First-principles data

| Formula | Symmetry | Functional | E_form [eV per atom] | measured |
|---|---|---|---|---|
| Mo₃C₂ | No. 31 | r2SCAN | -0.04 | Mo3C2 (phase not stated): formation enthalpy -64 kJ/mol, or -0.133 eV/atom |
| LaBe2C2 | P4/mbm | r2SCAN | -0.08 | - |
| SrWON₂ | No. 29 | r2SCAN+rVV10 | -1.66 | - |
| Sn₂WS₂ | No. 187 | vdW-DF-cx | -0.45 | - |
| La₃SiO | No. 62 | r2SCAN | -1.54 | - |
| strontium pyroantimonate (Sr₂Sb₂O₇) | No. 74 | r2SCAN | -2.33 | - |
| Zr₃Nb₂N₆ | No. 194 | HSE06 | -1.47 | - |
| InGe₂Te₄ | No. 166 | rVV10 | -0.14 | - |